Simulation summary

ScAl3N4 (space group P-43m); PBEsol; Voigt–Reuss–Hill shear modulus: 79.72 GPa; VRH Young's modulus: 208.8 GPa; excess enthalpy over a mechanical mixture of F-43m AlN and F-43m ScN: 79.69 meV atom⁻¹; VRH Poisson's ratio: 0.310; longitudinal wave speed c_L in a polycrystal: 9.336 km s⁻¹; isotropic aggregate V_S: 4.901 km s⁻¹
Cd3Se2Te (space group I-4m2); PET-OMat-S (machine-learned potential); Voigt–Reuss–Hill shear modulus: 14.61 GPa; VRH Young's modulus: 39.18 GPa; VRH Poisson's ratio: 0.341; longitudinal wave speed c_L in a polycrystal: 3.349 km s⁻¹; isotropic aggregate V_S: 1.646 km s⁻¹; Θ_D (elastic): 173.4 K
KRhTe2 (space group R3m); r2SCAN; Voigt–Reuss–Hill shear modulus: 24.42 GPa; VRH Young's modulus: 62.19 GPa; C11: 96.84 GPa; C12: 35.34 GPa; C13: 25.54 GPa
Hg2AlGa3Se4Te4 (space group C2); PET-OMAD-S (machine-learned potential); Voigt–Reuss–Hill shear modulus: 17.79 GPa; VRH Young's modulus: 45.12 GPa; highest zone-center phonon frequency of the computed cell: 343.7 cm^-1; excess enthalpy over a mechanical mixture of C2 HgGa2Se2Te2 and C2 HgAl2Se2Te2: 1.554 meV atom⁻¹; VRH Poisson's ratio: 0.269; longitudinal wave speed c_L in a polycrystal: 3.032 km s⁻¹
BaLaAu2Zn2 (space group P-3m1); MACE-MPA-0 (machine-learned potential); Voigt–Reuss–Hill shear modulus: 18.53 GPa; VRH Young's modulus: 49.02 GPa; C11: 80.62 GPa; C12: 41.50 GPa; C13: 33.01 GPa; C33: 52.63 GPa
Y4NiPd2PtAs4 (space group Pm); MACE-MPA-0 (machine-learned potential); Voigt–Reuss–Hill shear modulus: 40.85 GPa; VRH Young's modulus: 108.1 GPa; highest zone-center phonon frequency of the computed cell: 232.8 cm^-1; excess enthalpy over a mechanical mixture of Pmc21 Y2NiPdAs2 and Pmc21 Y2PdPtAs2: 8.361 meV atom⁻¹; VRH Poisson's ratio: 0.324; longitudinal wave speed c_L in a polycrystal: 4.482 km s⁻¹
La4SnSe3 (space group I4/mmm); PET-MAD-S 1.6 (machine-learned potential); Voigt–Reuss–Hill shear modulus: 27.59 GPa; VRH Young's modulus: 72.12 GPa; C11: 137.5 GPa; C12: 24.73 GPa; C13: 22.44 GPa; C33: 145.5 GPa
Sc3Hf2N4 (space group C2/m); PET-OMAD-S (machine-learned potential); Voigt–Reuss–Hill shear modulus: 117.0 GPa; VRH Young's modulus: 288.7 GPa; VRH Poisson's ratio: 0.234; longitudinal wave speed c_L in a polycrystal: 6.464 km s⁻¹; isotropic aggregate V_S: 3.807 km s⁻¹; Θ_D (elastic): 540.8 K
MnFeCoNi (space group I-4m2); MACE-MPA-0 (machine-learned potential); Voigt–Reuss–Hill shear modulus: 75.56 GPa; VRH Young's modulus: 189.4 GPa; C11: 175.7 GPa; C12: 70.25 GPa; C13: 123.2 GPa; C33: 211.1 GPa [measured: MnFeCoNi (Fm-3m): shear modulus 77 GPa (polycrystal)]
Ru2NiCuAl4 (space group I4mm); SevenNet-0 (machine-learned potential); Voigt–Reuss–Hill shear modulus: 35.51 GPa; VRH Young's modulus: 99.12 GPa; C11: 227.2 GPa; C12: 118.2 GPa; C13: 139.5 GPa; C33: 180.8 GPa
Zn7S4Se3 (space group R3m); PET-OMat-S (machine-learned potential); Voigt–Reuss–Hill shear modulus: 30.65 GPa; VRH Young's modulus: 79.04 GPa; C11: 105.7 GPa; C12: 45.93 GPa; C13: 33.88 GPa; C33: 123.8 GPa
K3AuBr2 (space group Immm); r2SCAN; Voigt–Reuss–Hill shear modulus: 7.76 GPa; VRH Young's modulus: 19.83 GPa; VRH Poisson's ratio: 0.278; longitudinal wave speed c_L in a polycrystal: 2.649 km s⁻¹; isotropic aggregate V_S: 1.469 km s⁻¹; Θ_D (elastic): 146.9 K
Sc3Mn2CuPb3 (space group Amm2); PET-OMat-S (machine-learned potential); Voigt–Reuss–Hill shear modulus: 27.94 GPa; VRH Young's modulus: 73.85 GPa; highest zone-center phonon frequency of the computed cell: 197.1 cm^-1; VRH Poisson's ratio: 0.322; longitudinal wave speed c_L in a polycrystal: 3.608 km s⁻¹; isotropic aggregate V_S: 1.851 km s⁻¹
Cd5SSe3Te (space group R3m); PBEsol; Voigt–Reuss–Hill shear modulus: 15.05 GPa; VRH Young's modulus: 41.07 GPa; C11: 74.96 GPa; C12: 40.25 GPa; C13: 35.89 GPa; C33: 81.05 GPa
In5PAs2Sb2 (space group Imm2); PET-OMat-S (machine-learned potential); Voigt–Reuss–Hill shear modulus: 22.67 GPa; VRH Young's modulus: 58.08 GPa; VRH Poisson's ratio: 0.281; estimated Vickers hardness (empirical correlation): 3.423 GPa; longitudinal wave speed c_L in a polycrystal: 3.764 km s⁻¹; isotropic aggregate V_S: 2.077 km s⁻¹
Ge2SnN4 (space group R3m); PBEsol; Voigt–Reuss–Hill shear modulus: 125.3 GPa; VRH Young's modulus: 312.4 GPa; C11: 399.9 GPa; C12: 125.0 GPa; C13: 91.83 GPa; C33: 431.1 GPa
In4Al2P2SbAs3 (space group Pm); PET-OMAD-S (machine-learned potential); Voigt–Reuss–Hill shear modulus: 25.79 GPa; VRH Young's modulus: 67.29 GPa; highest zone-center phonon frequency of the computed cell: 403.8 cm^-1; excess enthalpy over a mechanical mixture of Pm In2AlPAs2 and Pm In2AlPSb2: 9.176 meV atom⁻¹; VRH Poisson's ratio: 0.305; estimated Vickers hardness (empirical correlation): 3.895 GPa
HgZnSe2 (space group Pmn2_1); PBEsol; Voigt–Reuss–Hill shear modulus: 19.98 GPa; VRH Young's modulus: 53.64 GPa; VRH Poisson's ratio: 0.342; longitudinal wave speed c_L in a polycrystal: 3.473 km s⁻¹; isotropic aggregate V_S: 1.700 km s⁻¹; Θ_D (elastic): 193.2 K
MnFe4Ni (space group Amm2); MEAM (force field); Voigt–Reuss–Hill shear modulus: 67.66 GPa; VRH Young's modulus: 178.7 GPa; VRH Poisson's ratio: 0.321; longitudinal wave speed c_L in a polycrystal: 5.692 km s⁻¹; isotropic aggregate V_S: 2.924 km s⁻¹; Θ_D (elastic): 428.4 K
Mg2SnGe2O8 (space group C2/m); MACE-MPA-0+D3(BJ) (machine-learned potential); Voigt–Reuss–Hill shear modulus: 49.90 GPa; VRH Young's modulus: 134.3 GPa; highest zone-center phonon frequency of the computed cell: 662.1 cm^-1; VRH Poisson's ratio: 0.346; longitudinal wave speed c_L in a polycrystal: 6.457 km s⁻¹; isotropic aggregate V_S: 3.136 km s⁻¹
Sn2GeSi4C3 (space group Cm); PET-MAD-S 1.6 (machine-learned potential); Voigt–Reuss–Hill shear modulus: 68.71 GPa; VRH Young's modulus: 171.8 GPa; highest zone-center phonon frequency of the computed cell: 765.3 cm^-1; VRH Poisson's ratio: 0.250; longitudinal wave speed c_L in a polycrystal: 6.477 km s⁻¹; isotropic aggregate V_S: 3.740 km s⁻¹
HfTa4Sb4 (space group I4/m); PET-MAD-S 1.6 (machine-learned potential); Voigt–Reuss–Hill shear modulus: 60.11 GPa; VRH Young's modulus: 154.1 GPa; C11: 175.0 GPa; C12: 101.4 GPa; C13: 80.24 GPa; C33: 186.8 GPa
Ti8Al2C3N3 (space group P-3m1); PET-OMat-S (machine-learned potential); Voigt–Reuss–Hill shear modulus: 126.5 GPa; VRH Young's modulus: 306.7 GPa; C11: 348.3 GPa; C12: 94.44 GPa; C13: 96.71 GPa; C33: 326.8 GPa
LiGaMn2O6 (space group R3); PBEsol; Voigt–Reuss–Hill shear modulus: 111.7 GPa; VRH Young's modulus: 280.6 GPa; C11: 348.2 GPa; C12: 124.4 GPa
Ni4Fe4CoPd5 (space group Pm); EAM (force field); Voigt–Reuss–Hill shear modulus: 51.18 GPa; VRH Young's modulus: 138.6 GPa; highest zone-center phonon frequency of the computed cell: 278.2 cm^-1; excess enthalpy over a mechanical mixture of R3m Ni2Fe2Co3 and R3m Ni2Fe2Pd3: 6.525 meV atom⁻¹; VRH Poisson's ratio: 0.354; longitudinal wave speed c_L in a polycrystal: 4.804 km s⁻¹
Ti6C3S2 (space group C2/m); MACE-MPA-0 (machine-learned potential); Voigt–Reuss–Hill shear modulus: 88.23 GPa; VRH Young's modulus: 219.3 GPa; highest zone-center phonon frequency of the computed cell: 515.3 cm^-1; VRH Poisson's ratio: 0.243; longitudinal wave speed c_L in a polycrystal: 7.630 km s⁻¹; isotropic aggregate V_S: 4.447 km s⁻¹
PtCuAl3 (space group P3m1); EAM (force field) (remark: doubtful: it relaxed to a cell whose proportions differ from the given one's by over 8%); Voigt–Reuss–Hill shear modulus: 12.62 GPa; VRH Young's modulus: 36.13 GPa; C11: 108.5 GPa; C12: 99.77 GPa; C13: 59.99 GPa; C33: 130.7 GPa
MgScPd5Pt (space group I2_12_12_1); MACE-MPA-0 (machine-learned potential); Voigt–Reuss–Hill shear modulus: 49.01 GPa; VRH Young's modulus: 130.3 GPa; highest zone-center phonon frequency of the computed cell: 240.5 cm^-1; excess enthalpy over a mechanical mixture of P4/mmm MgScPd6 and P4/mmm MgScPt6: -7.199 meV atom⁻¹; VRH Poisson's ratio: 0.330; longitudinal wave speed c_L in a polycrystal: 4.337 km s⁻¹
Zn8SeTe7 (space group Pmm2); HSE06; Voigt–Reuss–Hill shear modulus: 24.74 GPa; VRH Young's modulus: 63.51 GPa; VRH Poisson's ratio: 0.284; longitudinal wave speed c_L in a polycrystal: 3.862 km s⁻¹; isotropic aggregate V_S: 2.122 km s⁻¹; Θ_D (elastic): 231.2 K
Mg2AgGaSe4 (space group I-42m); PET-OMat-S (machine-learned potential); Voigt–Reuss–Hill shear modulus: 15.53 GPa; VRH Young's modulus: 41.93 GPa; C11: 60.13 GPa; C12: 39.86 GPa; C13: 40.58 GPa; C33: 56.33 GPa
Ti8CoNi3 (space group C2/m); MACE-MPA-0 (machine-learned potential); Voigt–Reuss–Hill shear modulus: 49.87 GPa; VRH Young's modulus: 134.2 GPa; highest zone-center phonon frequency of the computed cell: 301.7 cm^-1; excess enthalpy over a mechanical mixture of I4/mmm Ti2Co and I4/mmm Ti2Ni: 6.033 meV atom⁻¹; VRH Poisson's ratio: 0.346; longitudinal wave speed c_L in a polycrystal: 6.026 km s⁻¹
AuAlSeS (space group Cm); r2SCAN; Voigt–Reuss–Hill shear modulus: 27.45 GPa; VRH Young's modulus: 73.67 GPa; excess enthalpy over a mechanical mixture of R-3m AuAlS2 and R-3m AuAlSe2: 6.339 meV atom⁻¹; VRH Poisson's ratio: 0.342; longitudinal wave speed c_L in a polycrystal: 4.164 km s⁻¹; isotropic aggregate V_S: 2.040 km s⁻¹